HgF2 [Pnma], +3% [100] uniaxial strain, lateral dimensions fixed by PET-OMAD-S+D3(BJ) (machine-learned potential) => strain energy per atom 4.539 meV per atom, uniaxial stress σ (positive in tension) 3.720 GPa
hexagonal LiO [P63/mmc], +0.8% biaxial strain in the (0001) plane by PBEsol => strain energy per atom 0.397 meV per atom, mean in-plane stress (negative in compression) 1.783 GPa
SnSi7 [R3m], under biaxial strain of -3% in the (0001) plane, other dimensions fixed by GFN1-xTB (tight binding) => strain energy per atom 25.91 meV per atom, mean in-plane stress (negative in compression) -6.334 GPa
NaBaSF [P4/nmm], uniaxial [001] strain of +1.2% by r²SCAN => strain energy per atom 0.434 meV per atom, uniaxial stress σ (positive in tension) 0.521 GPa
LiLa2AuO2Se2 [P-4m2], +0.8% biaxial strain parallel to (001) by TM => strain energy per atom 0.878 meV per atom, mean in-plane stress (negative in compression) 1.024 GPa
Rb2PdH6 [Fm-3m], uniaxial [110] strain of +1.6% by PET-OMat-S+D3(BJ) (machine-learned potential) => strain energy per atom 0.251 meV per atom, uniaxial stress σ (positive in tension) 0.303 GPa
4H-SiC, +1.5% biaxial strain parallel to (10-10) by EDIP (force field) => strain energy per atom 6.995 meV per atom, mean in-plane stress (negative in compression) 7.068 GPa
SnGeSeTe [R3m], +1.5% biaxial strain in the (0001) plane by PET-OMAD-S (machine-learned potential) => strain energy per atom 2.748 meV per atom, mean in-plane stress (negative in compression) 1.046 GPa